Simulation summary

According to r2SCAN+rVV10, monoclinic CdBi₄ (space group P2₁/c) has a rigidity modulus of 7 GPa and a tensile modulus of 20 GPa. According to DD-RSH-CAM, orthorhombic Be₇SiN₆ (space group Pmm2) has a theoretical DD-RSH-CAM direct–fundamental gap difference Eg,dir − Eg of 0.05 eV.